Formula & Space group & System & Functional & Remark & Energy of substitution [eV] \\
\hline
CsHSe & #160 & antimony on the selenium site (SbSe), 1 out of 16 & DFT-HSE06 & - & 2.5 \\
Sb$_2$Te$_3$ & #43 & cadmium on the antimony site (CdSb), 1 out of 12 & SevenNet-l3i5 (machine-learned potential) & - & -0.5 \\
1T-PtS$_2$ & - & gallium on the platinum site (GaPt), 1 out of 9 & DFT (LDA) & doubtful: it includes the strain energy of another functional's geometry & -0.3 \\
Al$_5$Au$_7$ & #12 & silicon on the aluminum site (SiAl) (12-fold site), 1 out of 15 & DFT-r2SCAN & - & 1.0 \\
SrTiP2O8 & C2/c & Si substituting for P, 1 in 8 & PET-OMat-S (machine-learned potential) & - & 0.5 \\
rhombohedral FeBiO$_3$ & - & yttrium on the bismuth site (YBi), 1 out of 8 & DFT-PBEsol & - & -5.8 \\
Sc2GeTe4 & C2/m & Pb substituting for Ge, 1 in 5 & DFT-HSE06 & doubtful: it includes the strain energy of another functional's geometry & -0.7 \\
fluorite-type VH$_2$ & - & tin on the vanadium site (Sn$_{V}$), 1 out of 16 & AM05 & doubtful: it includes the strain energy of another functional's geometry & 6.1 \\
BaNiO3 & P63mc & Ga substituting for Ni, 1 in 6 & DFT-r2SCAN & doubtful: it includes the strain energy of another functional's geometry & -0.7 \\
InZn$_2$Au$_2$ & #139 & germanium on the indium site (GeIn), 1 out of 5 & DFT-HSE06 & - & 0.8 \\
Al$_3$Ru & #136 & indium on the aluminum site (InAl) (9-fold site), 1 out of 24 & DFT-HSE06 & doubtful: it includes the strain energy of another functional's geometry & 0.8 \\
Hf2S2SeTe & P1 & P substituting for S (site 2 of 4), 1 in 8 & optB88-vdW & doubtful: it includes the strain energy of another functional's geometry & 2.3 \\